Within ωB97X-D3(BJ), gaseous BMe2(OMe)⁺ (doublet, cation of: methoxydimethylborane) is found to have a shortest B-C distance (center to ligand) of 1.593 Å, a longest B-C distance (center to ligand) of 1.736 Å, a B-O distance of 1.278 Å, a C-B-C angle of 107 degrees, a smallest C-B-O angle of 120 degrees and a largest C-B-O angle of 133 degrees.
gaseous BMe2(OtBu)⁺ (doublet, cation of: (tert-butoxy)dimethylborane) was studied in ωB97X-D3(BJ), where its shortest B-C distance (center to ligand) equals 1.614 Å, its longest B-C distance (center to ligand) equals 1.701 Å, its B-O distance equals 1.271 Å, its C-B-C angle equals 109 degrees, its smallest C-B-O angle equals 122 degrees and its largest C-B-O angle equals 129 degrees.
gaseous BEt⁺ (doublet, rearranged, cation of: ethylboron) was studied in ωB97X-D3(BJ), where its shortest B-C distance equals 1.472 Å.